First-principles data

Calculations on Cs2AuBr [Cmcm, #63] with DD-r²SCANH yield a calculated Eg (direct) of 1.885 eV. Calculations on RbAcTe2 [P63/mmc, #194] (using the CsAcTe2 cell parameters) with HSE yield a calculated Eg (direct) of 3.059 eV. With HSE12, we obtain for NaZn2GaO4 [I-42m, #121] (+2% (110) biaxial strain) a calculated Eg (direct) of 3.793 eV. With HSE, we obtain for CsRb2InBr4 [P2/m, #10] (uniaxial [010] strain of +3.6%) a calculated Eg (direct) of 4.085 eV. Calculations on Ba4SrAu2S7O [Cm, #8] (-1.5% (100) biaxial strain) with BLYP yield a calculated Eg (direct) of 0.416 eV. With PBE0, we obtain for BeZn2STe2 [P63mc, #186] a calculated Eg (direct) of 2.137 eV. With r²SCAN0, we obtain for ordered Cd0.25Mg0.75S0.75Se0.25 [Pmm2, #25] a calculated Eg (direct) of 4.473 eV. Calculations on half-Heusler ZrRhBi (using the ZrRhSb cell parameters) with TPSSh yield a calculated Eg (direct) of 2.061 eV. Calculations on Sn2PtS3Se3 [P3m1, #156] (+2.4% [0001] uniaxial strain, lateral dimensions fixed) with HISS yield a calculated Eg (direct) of 2.107 eV. With r²SCAN0, we obtain for NaGaGe [P63/mmc, #194] a calculated Eg (direct) of 1.669 eV. With TASK, we obtain for Zn4SSe2Te [R3m] a calculated Eg (direct) of 1.792 eV. Calculations on ordered Sn0.2Ge0.2Si0.6 [R3m, #160] with HISS yield a calculated Eg (direct) of 0.571 eV. With HSE, we obtain for Rb2AuCuSe2 [C2/m, #12] (uniaxial [100] strain of -1%) a calculated Eg (direct) of 2.396 eV. Calculations on GePtO4 [P2/m, #10] with DD-r²SCANH (remark: doubtful: the step to a band edge, which was taken from another method's bands, may not hold here) yield a calculated Eg (direct) of 1.167 eV. Calculations on Sr3Ti2ZrO9 [P-3m1, #164] (+2.4% (0001) biaxial strain) with HSE03 yield a calculated Eg (direct) of 3.463 eV. With evGW0@r²SCAN, we obtain for Na2SiSeO6 [R3, #146] a calculated Eg (direct) of 6.623 eV. With optB88-vdW, we obtain for MgGaAlO4 [Imma, #74] a calculated Eg (direct) of 4.101 eV. Calculations on Ca2SiTe4 [I-42m, #121] with DSH yield a calculated Eg (direct) of 3.001 eV. With GW (G0W0 from HSE06), we obtain for Ba2GaTaO6 [Fm-3m, #225] a calculated Eg (direct) of 6.074 eV. Calculations on YScCS [P63mc, #186] with r²SCAN yield a calculated Eg (direct) of 0.722 eV. With HSE, we obtain for ordered Mg0.25Cd0.75Se0.5Te0.5 [P3m1, #156] (at a pressure of 8 GPa) a calculated Eg (direct) of 1.618 eV. Calculations on In2TeMoO8 [Cmmm, #65] with HISS yield a calculated Eg (direct) of 2.755 eV and a hole eff. mass (directional harmonic avg.) of 1.142 mₑ. Calculations on BiSbAlS4I [Cm, #8] with Hartree-Fock+SOC yield a calculated Eg (direct) of 6.709 eV. With DD-r²SCANH, we obtain for CaAgRhH6 [F-43m, #216] (uniaxial [001] strain of +1.5%) a calculated Eg (direct) of 5.169 eV.